DFT results

Formula; Symmetry; System; Functional; Remark; Result
ordered Ga0.875Al0.125As; F-43m; Cu interstitial (Cu_i), ordered alloy; DD-RSH-CAM + a hydrogenic model with r2SCAN's band mass; "a lower state may be missing; spin-orbit coupling matters here, and is left out; less sure for a partly filled d or f shell; this method missed its lab check"; "charge-state transition level (+1/0) referenced to the VBM 1.71 eV; charge-state transition level (+1/0) under the CBM 0.00 eV"
gas-phase insertion reaction of GeH2 with SiH(CH3)3 giving CH3GeH2SiH(CH3)CH3; -; -; PBE0-D3(BJ)//ωB97X-D3(BJ); the same calculation in ωB97M-V missed its lab check on activation energies; ΔH‡(298 K) relative to separated reactants on the singlet surface 48.9 kJ mol⁻¹
α-quartz SiO2(0001) with a silanol number of 9.7 OH/nm² (all geminal); -; etch step (*O)2SiF(OH) + HF(g) + H2O(g) → (*O)2SiF2 + H2O(g) + H2O(g) (HF replacing OH, with H2O as the proton's relay), 1.44 nm² surface cell; r2SCAN+rVV10; -; "barrier ZPE correction (referenced to the adsorbed initial state) -0.03 eV; ZPE correction to the transition-state energy relative to the separated reactants 0.16 eV; ZPE correction to the coadsorption energy of both molecules before reaction 0.19 eV; ZPVE term in ΔE_r (sep. reactants → sep. products) 0.00 eV"
α-gallium nitride; -; Sc–Ca defect pair (Sc_Ga–Ca_Ga), charge 0, spin 1/2, about C1 symmetry, nucleus: N with 3 Ga at 1.96 to 1.99 Å and 1 Ca at 2.25 Å, with the most spin; r2SCAN on HSE06 geometries; -; "e²Qq/h (¹⁴N) 2.73 MHz; ∫(ρ↑ − ρ↓) dV over the atom's Voronoi cell 0.642 electrons"
surface step HfF* + H* → Hf* + HF* on Si-terminated HfSi(210) (axes b < c < a); -; -; r2SCAN+rVV10//rev-vdW-DF2; this method puts whole depositions too far uphill; reaction energy relative to isolated adsorbed species, without coadsorbate interactions 2.46 eV
Mo((CH3)3CN)2(N(CH3)2)2 adsorbed on Mo(321) precovered with 7.8 O per nm²; -; surface cell area 1.67 nm²; rev-vdW-DF2; "this method missed its lab check on clean surfaces; the layer rearranges into a higher form than its reference, and a lower one may exist; it may split as it lands"; adsorption energy E_ads (negative = bound) -2.63 eV
V_O defect in the interface region of a-SiO2 on a-InGaZnO4; -; 0.8 angstroms inside the InGaZnO4 (amorphous) from interface 1; TASK; "one site in one model; one charge is only metastable; the glass itself may hold the carrier; includes a wider rearrangement of the stack; an unsure charge correction; a lower structure may be missing; the same calculation in HSE06 missed its lab check"; (+2/+1) charge transition level above the VBM of amorphous InGaZnO4 2.90 eV
H* + MoF5* → HF* + MoF4* on Si-terminated Mo5Si3(110); -; -; rev-vdW-DF2; this method puts whole depositions too far uphill; reaction energy relative to isolated adsorbed species, without coadsorbate interactions 1.32 eV
Si(OH)3-Ge(GeH3)3 SiGe cluster at the second transition state of aqueous H2O2 oxidation of its Si-Ge bond; -; "3 further explicit waters, etchant at 1 mol/L, multistep oxidation; at this point: Ge-O forms, Si-Ge breaks, O-O breaks and H transfer"; ωB97M-V/SMD//B3LYP-D4; -; "bond order (Wiberg) of the Si–Ge linkage to the departing fragment 0.61; IAO net charge q(Si) of the central atom 1.66 e; IAO charge q(Ge) of the leaving atom -0.21 e"
In-Ga-O in the amorphous phase (In:Ga at. ratio 3:1); -; "O atom (neighbours In at 2.06 Å (which has 5 O), In at 2.09 Å (4 O), In at 2.14 Å (6 O); 3.53 Å from the defect) at an O vacancy (charge +2; the missing O was bonded to 3 In; nearest metals In at 2.5 Å, In at 2.6 Å, In at 2.9 Å, Ga at 3.1 Å and In at 3.2 Å)"; r2SCAN with a full core hole; "such values missed their lab check; a learned potential made the glass; includes a lasting rearrangement of the glass"; "oxygen K-edge absorption threshold shift ΔE relative to the same atom in the absence of the defect -0.25 eV; O K-edge XAS centroid shift vs. the same atom in the defect-free structure -0.09 eV"
outward migration of boron at the Al/Ru-terminated (110) surface of RuAl; -; 1.3 B nm⁻², initial state: lowest-energy site 2.15–4.3 Å deep, final state: lowest-energy site ≤ 2.15 Å deep; rev-vdW-DF2 + harmonic transition-state theory; not checked against measurements; "log₁₀(k/s⁻¹) at 200 °C 3.2; log₁₀(k/s⁻¹) at 300 °C 5.0; log₁₀(k/s⁻¹) at 400 °C 6.2"
Ga-Zn-O in the amorphous phase (Ga:Zn at. ratio 1:5); -; "O atom (of a hydroxyl; neighbours Zn at 1.99 Å (which has 4 O), Zn at 2.09 Å (4 O), Zn at 2.10 Å (4 O); H at 0.968 Å; 0.97 Å from the defect) at interstitial H (charge +1; as a hydroxyl; nearest metals Zn at 2.4 Å, Zn at 2.6 Å, Zn at 2.6 Å, Zn at 3.0 Å and Ga at 3.0 Å)"; LAK with a full core hole on r2SCAN geometries; "such values missed their lab check; a learned potential made the glass"; "oxygen K-edge absorption threshold shift ΔE relative to the same atom in the absence of the defect 1.40 eV; O K-edge XAS centroid shift vs. the same atom in the defect-free structure 0.59 eV"
In-Ga-O in the amorphous phase (In:Ga at. ratio 1:1); -; "O atom (bonded to 2 In and 2 Ga; to 1 In and 2 Ga without the defect; 2.90 Å from the defect) at interstitial H (charge -1; as a hydroxyl; nearest metals Ga at 2.4 Å, Ga at 2.6 Å, Ga at 2.6 Å, In at 2.7 Å and In at 3.4 Å)"; DFT (r2SCAN); "such values missed their lab check; a learned potential made the glass; metals trap two of the electrons, and in HSE06 such forms are almost never as stable as charge +1"; "electric quadrupole coupling constant C_Q of the O-17 nucleus -3.28 MHz; η_Q 0.65"
interstitial O in the Pd(111) subsurface; -; 3 O adatoms per cell (5.0 nm⁻²), the most weakly bound one moved to its preferred site between 2.15 and 4.3 Å deep while the rest remain adsorbed; RPBE on rescaled rev-vdW-DF2 geometries; the same calculation in rev-vdW-DF2 missed its lab check on pure metals; energy referenced to oxygen adsorbed on the surface 1.67 eV
zinc-blende cadmium telluride; F-43m; Pd incorporated on the Cd sublattice (Pd_Cd), net magnetization 3 μB (q = +1), 2 μB (q = 0); DD-r2SCAN; such values missed their lab check; PL FWHM (0 K, electron capture, initial charge +1) 0.09 eV
near-interface Si dangling bond (back bonds: 2 Si, 1 O) in Al2O3 on Si(001); -; 0.6 Å into the Si from interface 2, the lower (001) face of Si against Al2O3, total charge 0, reaction: Si-F + H2O → Si-OH + HF; r2SCAN+rVV10; "one path at one site in one model; an end point may not be fully relaxed; the path dips below its end; not checked against measurements"; "E_a,rev 0.54 eV; energy of the final state relative to the initial state 1.40 eV"
a shorted capacitor of tetragonal (P4mm) PbTiO3 (001) on SrO-ended SrRuO3(001) and under Au(001); -; 17 cation planes thick, ending in TiO2, cubic perovskite SrRuO3 and fcc Au strained to fit the film, abrupt single-domain model, polarized away from the top interface, at the interface that the polarization points toward; r2SCAN+rVV10; "not checked against measurements; the top electrode is strained by up to 5.7%"; "areal number density of film Ti to electrode Sr contacts 26.6 per nm²; d_min(Ti_film–Sr_electrode) 3.43 Å; average Ti(film)–Sr(electrode) contact distance 3.43 Å; areal number density of film Pb to electrode Sr contacts 6.6 per nm²; d_min(Pb_film–Sr_electrode) 3.98 Å; average Pb(film)–Sr(electrode) contact distance 3.98 Å"
amorphous indium gallium zinc oxide with an atomic ratio of In:Ga:Zn = 2:3:1; -; "In atom (bonded to 6 O; 3.92 Å from the defect) at interstitial H (charge +1; as a hydroxyl; nearest metals Ga at 2.5 Å, In at 2.6 Å, In at 2.8 Å, In at 2.8 Å and In at 3.1 Å)"; LAK on r2SCAN geometries; "such values missed their lab check, which had only other elements; a learned potential made the glass; the sign means little, as η is near 1"; indium-115 quadrupolar coupling C_Q -72 MHz
magnesium oxide; Fm-3m; Co incorporated on the Mg sublattice (Co_Mg), overall spin moment 2 μB when the defect charge is +1, 3 μB when it is 0, metastable arrangement when it is +1; DD-r2SCAN; "a lower electronic state was found; the carrier changes its orbital on the way; from an extrapolated curve; such barriers missed their lab check, and real ones can be far lower"; classical thermal barrier for hole capture from the 1D configuration-coordinate model, starting charge state 0 0.06 eV
4H-silicon carbide; -; Ti–Cl defect pair (Ti_Si–Cl_C), 4H polytype, charge 0, spin 1/2, on the quasi-cubic site of C and the quasi-cubic site of Si, about Cs symmetry, nucleus: Si with 3 C at 1.82 to 1.84 Å and 1 Cl at 2.24 Å, 3.84 Å from the atom with the most spin, mean of 2 alike; hybrid DFT (HSE06); "the ground state is unsure; the isotropic part lacks core polarization"; "isotropic part of the ²⁹Si hyperfine tensor -10.3 MHz; ²⁹Si anisotropic HFCC A_aniso (A∥ = A_iso + 2A_aniso) -1.11 MHz"
amorphous In-Ga-Zn oxide (In:Ga:Zn = 3:1:2); -; "O atom (bonded to 3 In and 1 Zn; 3.53 Å from the defect) at interstitial H (charge -1; as a hydroxyl; nearest metals Ga at 2.3 Å, In at 2.6 Å, In at 2.8 Å, In at 2.8 Å and Ga at 3.0 Å)"; DFT (r2SCAN); "not checked against measurements; a learned potential made the glass; it may ionize in a larger cell; metals trap two of the electrons, and in HSE06 such forms are almost never as stable as charge +1; without the cell's charged background, about 0.2 eV higher per unit of positive charge; with the core hole its sign may differ"; "O 1s binding energy shift without final-state effects, relative to the O average in the defect-free film -0.21 eV; change in the atom's initial-state O 1s binding energy on introducing the defect -0.07 eV"
ordered In0.75Al0.25As; P-43m; Sc incorporated on the Al sublattice (Sc_Al), ordered alloy, chemical potentials referenced to the elemental phases; hybrid DFT (HSE06); "a hybrid suits this metal reservoir poorly; not checked against measurements"; "defect formation enthalpy with the Fermi energy at midgap -0.73 eV; energetically most favorable charge state, Fermi level halfway between VBM and CBM 0.00 e; ΔE_f(q = 0) with the Fermi energy at the VBM -0.73 eV"
amorphous indium gallium zinc oxide with an atomic ratio of In:Ga:Zn = 5:1:6; -; "In atom (bonded to 4 O; 2.57 Å from the defect) at an O vacancy (charge +2; the missing O was bonded to 2 In and 2 Zn; nearest metals Zn at 2.2 Å, In at 2.2 Å, Zn at 2.6 Å, In at 2.6 Å and Ga at 3.3 Å)"; DFT (r2SCAN); "such values missed their lab check, which had only other elements; a learned potential made the glass; the sign means little, as η is near 1"; "indium-115 quadrupolar coupling C_Q 266 MHz; η_Q 0.93"
layer of atomic F on the Si-terminated hexagonal MoSi2(10-11) surface; -; fluorine coverage 5.6 nm⁻²; r2SCAN+rVV10 on rescaled rev-vdW-DF2 geometries; the same calculation in rev-vdW-DF2 missed its lab check on pure metals; mean adsorption energy per adsorbed F atom with respect to gaseous HF minus 0.5 H2, negative = exothermic -1.40 eV
dissociation of adsorbed Al(C2H5)3 into adsorbed Al(C2H5)2 and C2H5 on the Al/Ir-terminated IrAl(110) surface bearing 6.8 Cl atoms per nm²; -; surface cell area 1.02 nm²; r2SCAN+rVV10//rev-vdW-DF2; "the same calculation in rev-vdW-DF2 missed its lab check on clean surfaces' barriers; an adsorbed state may be short-lived; it may split as it lands; the saddle is mainly another motion than the bond's breaking"; forward barrier E_a,fwd, referenced to the adsorbed reactant 0.39 eV
Si(100)-(2×1) slab with one OH at the same end of every dimer in a row and one H at the opposite end; -; "C atom (in a molecule with no bond to the surface; bonded to H and 2 N; C-N 1.32 to 1.34 Å) of intact adsorbed 1,2,4-triazole, adsorbed at an areal density of 0.85/nm²"; PBEsol ΔSCF on r2SCAN+rVV10 geometries; "not checked against measurements; the surface is metastable, as it has a lower form"; core-level C 1s binding-energy shift (relative to C bonded to H and 2 N in gaseous triazole, 1.32 and 1.34 Å from its heavy neighbours) -1.36 eV
wurtzite aluminum nitride; -; Si–O defect pair (Si_Al–O_N), charge -1, spin 1/2, about Cs symmetry, nucleus: N with 4 Al at 1.88 to 1.90 Å, 3.62 Å from the atom with the most spin, mean of 2 alike; PBEsol on HSE06 geometries; -; "¹⁴N isotropic hyperfine coupling constant 17.2 MHz; nitrogen-14 anisotropic hyperfine parameter (A∥ − a)/2 1.12 MHz; e²Qq/h (¹⁴N) -0.21 MHz; ∫(ρ↑ − ρ↓) dV over the atom's Voronoi cell 0.032 electrons"
rutile germanium dioxide; P42/mnm; Pt incorporated on the Ge sublattice (Pt_Ge), ground-state configuration in each charge state; hybrid DFT (HSE06); not checked against measurements; "relaxation volume in charge state +1 with the Fermi level at the valence band maximum 4.3 Å^3; ΔV_rel (q = +1, E_F = E_C) 12.7 Å^3"
Ga-Zn-O in the amorphous phase (Ga:Zn at. ratio 5:1); -; "O atom (bonded to 3 Ga; 3.18 Å from the defect) at an O vacancy (charge 0; the missing O was bonded to 2 Ga and 1 Zn; nearest metals Ga at 1.6 Å, Ga at 1.7 Å, Zn at 2.6 Å, Ga at 3.0 Å and Ga at 3.3 Å)"; DFT (r2SCAN); "not checked against measurements; a learned potential made the glass; with the core hole its sign may differ"; "O 1s binding energy shift without final-state effects, relative to the O average in the defect-free film -0.34 eV; change in the atom's initial-state O 1s binding energy on introducing the defect -0.02 eV"
one Nb atom on free-standing monolayer 1H-WS2 with O in place of one S of the upper face; -; -; RPBE on r2SCAN+rVV10 geometries; "the same calculation in r2SCAN+rVV10 missed its lab check; a lower state that displaces an atom of the sheet isn't counted"; "E_sheet + E_free atom − E_sheet+atom at the most stable site 1.86 eV; energy of the lowest-energy site referenced to the adatom on the pristine sheet -0.26 eV"
In-Ga-O in the amorphous phase (In:Ga at. ratio 1:5); -; "Ga atom (bonded to 4 O; 3.76 Å from the defect) at an O vacancy holding one H (charge -1; as H on metal; the missing O was bonded to 3 Ga; nearest metals Ga at 1.4 Å, Ga at 1.9 Å, Ga at 2.0 Å, Ga at 3.2 Å and Ga at 3.5 Å)"; DFT (r2SCAN); "not checked against measurements; a learned potential made the glass; metals trap two of the electrons, and in HSE06 such forms are almost never as stable as charge +1; without the cell's charged background, about 0.2 eV higher per unit of positive charge; with the core hole its sign may differ"; "Ga 1s binding energy shift without final-state effects, relative to the Ga average in the defect-free film -0.15 eV; change in the atom's initial-state Ga 1s binding energy on introducing the defect 0.10 eV"
the reaction CH3C(CH2)N* → CH2C(CH2)N* + H* on Al/Cu-terminated η2-CuAl(001) (axes b < c < a); -; -; harmonic transition-state theory on rev-vdW-DF2; "this method missed its lab check on barriers; the barrier may be too low, as DFT didn't follow the whole path"; "base-10 logarithm of the forward reaction rate constant in s⁻¹ at 200 °C 2.1; base-10 logarithm of the forward reaction rate constant in s⁻¹ at 300 °C 3.9; base-10 logarithm of the forward reaction rate constant in s⁻¹ at 400 °C 5.2; log10 of the reverse rate constant in s⁻¹ at 300 °C, per site at unit coverages 5.3"